r²SCAN+rVV10 run on (001)-oriented Sr₃Se₂S surface [Immm, #71], terminated by a half layer of SrS over Sr finished: tensile surface stress averaged over directions = 0.4 N/m
r²SCAN run on (001)-oriented Y₃Ir₂ surface [I4/mcm, #140], terminated by a half layer of YIr over 4 Y finished: tensile surface stress averaged over directions = 0.5 N/m
r²SCAN+rVV10 run on Cu₂SO₄ (dicopper sulfate) [Fddd, #70], (111) face, terminated by Cu over O finished: tensile surface stress averaged over directions = -0.3 N/m
r²SCAN run on CaO₂ (calcium dioxide) [C2/c, #15], (110) face, terminated by CaO over 2 O finished: tensile surface stress averaged over directions = 0.6 N/m